First-principles data

crystal  space group  case  functional  remark  result
monoclinic HfO2(-111) hydroxylated to 2.3 bridged and 2.3 terminal OH groups/nm²  -  F atom (bonded to W; F-W 1.84 Å; one of 2 alike) of intact adsorbed WF6, adsorption density 0.76 nm⁻²  r²SCAN on r²SCAN+rVV10 geometries  -  ground-state partial charge on F from Bader analysis -0.56 e; Bader charge of F with the core hole (hole charge included) 0.06 e; Bader electrons gained by the adsorbate upon core-hole creation (overestimates the charge transfer) 0.35; max–min spread in initial-state F 1s chemical shifts among like atoms 0.16 eV
bare Rh(111)  -  N atom (bonded to 2 C and Si, and to Rh of the surface) of intact adsorbed SiMe3(NMe2), coverage 1.01 per nm²  PBEsol ΔSCF on r²SCAN+rVV10 geometries  not checked against measurements  N 1s BE shift from N attached to 2 C and one Si in TMSDMA vapor, after addition of the adsorbate-free substrate's work function 0.71 eV
amorphous Ta2O5 with 4.7 OH/nm²  -  reaction O-H* + Si(nPr)(OMe)3 → O-Si(nPr)(OMe)2* + MeOH (Si(nPr)(OMe)3 = trimethoxy(propyl)silane), 1.27 nm² surface unit cell  rev-vdW-DF2//r²SCAN+rVV10  not checked against measurements; one patch of a glass that a learned potential made; the slab has a lower form  reaction energy from the separated reactants to the separated products, with the surface annealed -1.27 eV
cristobalite-like GeSe₂  I4̄2d  gadolinium-on-germanium substitution  r²SCAN+rVV10  -  number of unpaired electrons outside 4f shells in charge state +1 0.0; number of unpaired electrons outside 4f shells in charge state 0 1; number of unpaired electrons outside 4f shells in charge state -1 0.0
amorphous Al2O3 with 7.2 OH/nm²  -  Mo(CO)6 adsorbed on a full inhibitor layer of hexafluoroacetylacetone (enol) (bound by Hhfac + OH* → C5HO2F6* + H2O; 2.7 per nm²), less one molecule per cell,, 1.11 nm² surface unit cell  r²SCAN+rVV10  not checked against measurements; one patch of a glass that a learned potential made; the slab has a lower form  adsorption energy for molecular (undissociated) adsorption, negative if favourable -0.61 eV
low-density a-InGaZnO4 (ρ = 5.24 g/cm³)  -  O atom (bonded to 3 In at 2.08 to 2.26 Å), pristine, quenched model 5  HSE06 on r²SCAN geometries  such values missed their lab check; a learned potential made the glass  ¹⁷O QCC (C_Q) -2.42 MHz
amorphous SiO2 with 4.1 OH per nm²  -  reaction OH* + BuPO3H2 → O2P(OH)Bu* + H2O (BuPO3H2 = butylphosphonic acid), 1.45 nm² cell, gas at 10 Pa  transition-state theory on HSE06-D3(BJ)//r²SCAN+rVV10  not checked against measurements; one patch of a glass that a learned potential made; the slab has a lower form  E_a for desorption of the gaseous product (Arrhenius, 250 °C) 0.28 eV; log10 of the first-order rate constant for desorption of the gaseous product in s⁻¹ at 250 °C 12.9
surface-bound Al(CH3)F2 on aluminum-terminated Al3Ti(110)  -  -  rev-vdW-DF2  this method missed its lab check  E_ads (negative if bound) -1.85 eV; ΔE_form (ref. Al(s), CH4(g), HF(g), H2(g)) -3.90 eV
Se-substitutional Te in freestanding ML InSe  -  -  rev-vdW-DF2  a lower bound, as the guest's own compounds aren't counted; not checked against measurements  E^f[D^0] at the In-rich limit, with solid Te as the Te reservoir -0.46 eV; E^f[D^0] at the Se-rich limit, with solid Te as the Te reservoir 0.43 eV
the reaction Sc(C2H5)Cl2* → Sc(C2H4)Cl2* + H* on Al/Sc-terminated Al3Sc(111)  -  -  harmonic transition-state theory on r²SCAN+rVV10//rev-vdW-DF2  the same calculation in rev-vdW-DF2 missed its lab check on barriers; the barrier may be too low, as DFT didn't follow the whole path  decadic logarithm of the forward rate coefficient in s⁻¹ at 200 °C 5.5; decadic logarithm of the forward rate coefficient in s⁻¹ at 300 °C 6.8; decadic logarithm of the forward rate coefficient in s⁻¹ at 400 °C 7.8; lg(k_rev/s⁻¹) at 300 °C, site-normalised, unit coverages 8.0
amorphous In-Zn oxide (In:Zn = 1:1)  -  O atom (bonded to 3 In and 1 Zn; 3.41 Å from the defect) at an O vacancy (charge 0; the missing O was bonded to 4 In; nearest metals In at 1.7 Å, In at 2.2 Å, In at 2.3 Å, In at 2.6 Å and Zn at 3.1 Å)  HSE06 on r²SCAN geometries  such values missed their lab check; a learned potential made the glass; includes a lasting rearrangement of the glass  ¹⁷O QCC (C_Q) 3.06 MHz
Ge(100)-(2×1), with one H on each dimer atom  -  etch step (*Ge)2(*GeH)GeH + H2O(g) + H2O(g) → (*Ge)(*GeH)GeH(OH) + *GeH + H2O(g) (H2O breaking the Ge-Ge back bond, with a second H2O as the proton's relay), 1.28 nm² cell  RPBE//r²SCAN+rVV10  not checked against measurements  energy of co-adsorption of both molecules prior to reaction (exothermic negative) 0.09 eV; reaction energy ΔE_r (free reactants → free products) 1.06 eV; adsorbed product complex energy with respect to the isolated reactants 1.10 eV; desorption energy of the gas-phase product -0.03 eV
wz-GaN with a cation-site Y concentration of 16.7%  -  (0001) layer under equibiaxial strain of -3%, one Ga40Y8N48 special quasi-random cell, domain-wall-free polarity inversion through the h-BN-like layered structure  DFT (LDA)  -  P_s = ΔP/2 along the c axis 137.7 μC/cm2
Si(100)-(2×1), with one H on each dimer atom  -  bis(2,4-dimethylpentadienyl)ruthenium adsorbed, 1.18 nm² cell  transition-state theory on ωB97M-V//r²SCAN+rVV10  not checked against measurements; crowded by its periodic images  Arrhenius desorption activation energy of the intact molecule at 250 °C 0.62 eV; 150 °C rate constant for desorption as the intact molecule, as log10(k/s⁻¹) 10.0; 250 °C rate constant for desorption as the intact molecule, as log10(k/s⁻¹) 11.4; 350 °C rate constant for desorption as the intact molecule, as log10(k/s⁻¹) 12.4; 450 °C rate constant for desorption as the intact molecule, as log10(k/s⁻¹) 13.0
hydroxylated anatase TiO2(001), with 4.7 terminal OH per nm², after replacing 1.6 OH per nm² by Cl  -  surface unit cell of 1.28 nm²  r²SCAN+rVV10  -  pre-modification mean Bader charge of surface Ti that becomes bonded to 1 added Cl 2.32 e; mean net atomic charge (Bader) after modification, surface Ti with 1 added Cl neighbours 2.26 e; ⟨d(Ti–O)⟩ of the intact back bonds before modification for surface Ti bonded to 1 of the added Cl atoms 1.909 angstrom; ⟨d(Ti–O)⟩ of the intact back bonds after modification for surface Ti bonded to 1 of the added Cl atoms 1.907 angstrom
ruthenium metal  P63/mmc  step along the [-12-10] direction, of the type produced by an offcut toward (0001), on the (10-11)-oriented surface, (20-23) vicinal slab, no reconstruction, step height 1 layer, terrace width 10.8 Å, short first interlayer spacing on the terrace, second-lowest-energy step-edge termination (PBEsol), minimum coordination number 7 at Ru  LDA on rescaled PBEsol geometries  such dipoles came out smaller than the few measured ones  step-induced dipole moment μ per edge repeat (μ > 0 lowers the work function) 0.183 D
gas-phase reaction Ta((CH3)3CN)(N(CH3)2)3 + N2H4 → Ta((CH3)3CNH)(N(CH3)2)3(NH2NH)  -  -  PBE0-D3(BJ)//ωB97X-D3(BJ)  not checked against measurements  reaction enthalpy ΔH_r (298 K) -58.3 kJ mol⁻¹
superlattice of alternating rutile TiO2 and SiO2 layers in the (101) orientation  -  1 and 1 cation planes in turn, stress-free, space group P21, the ideal rutile cell's axes, single domain at 0 K and fixed strain  DFT-PBEsol  the same calculation in r2SCAN+rVV10 missed its lab check; the cell is polar, so this may be a frozen ferroelectric's response; undoped rutile TiO2 comes out much too soft  relative permittivity perpendicular to the layers, evaluated between ±1 MV/cm 33.4; polarization change ΔP_⊥ under 1 MV/cm applied normal to the layers 2.86 μC/cm2; energy storage density at 1 MV/cm perpendicular to the layers 1.44 J/cm³
titanium disilicide  Fddd  unsupported 0.64-nm-thick nanosheet with (001) faces, made, a < b < c, 3 atomic layers thick, ordered Cl adlayer on the top surface at 5.1 atoms/nm²  DFT (r2SCAN)  -  relaxed interlayer distance between layers 1 and 2 from the top 2.152 angstrom; relaxed interlayer distance between layers 2 and 3 from the top 2.163 angstrom
a-InGaZnO (In:Ga:Zn = 1:2:1)  -  O atom (bonded to 1 Ga and 3 Zn; 2.89 Å from the defect) at an O vacancy holding one H (charge +1; as H on metal; the missing O was bonded to 1 In, 1 Ga and 1 Zn; nearest metals Ga at 1.7 Å, Zn at 1.9 Å, In at 2.9 Å, Zn at 3.5 Å and Ga at 3.5 Å)  HSE06 on r²SCAN geometries  such values missed their lab check; a learned potential made the glass; includes a lasting rearrangement of the glass  ¹⁷O QCC (C_Q) 0.96 MHz
Ni2TiSn  Fm-3m  r2SCAN structure  DFT-PBEsol  the lattice has imaginary phonons at 295 K in one or more functionals  mean Fermi velocity v_F 3.45 ×10⁵ m/s
amorphous In-Ga mixed oxide with a molar In-to-Ga ratio of 1:1  -  O atom (bonded to 1 In and 2 Ga at 1.86 to 2.09 Å), pristine, quenched model 3  LAK on r²SCAN geometries  such values missed their lab check; a learned potential made the glass; the sign means little, as η is near 1  ¹⁷O QCC (C_Q) -3.75 MHz
Fe(CO)4(g) dissociating to Fe(CO)3(g) and CO(g)  -  -  B2GP-PLYP-D3(BJ)//ωB97X-D3(BJ)  not checked against measurements; a ground state's spin is unsure; spin-contaminated  dissociation energy at 0 K 1.65 eV
I transfer from adsorbed cyclo[C(CH3)(SiI)CHCHCHCH] to the Si-terminated PtSi(011) surface (indexed with b < a < c) to form adsorbed cyclo[C(CH3)(Si)CHCHCHCH]  -  -  rev-vdW-DF2  this method missed its lab check; the saddle has no imaginary mode on a rigid slab  activation energy (E_a) relative to the adsorbed reactant state 0.05 eV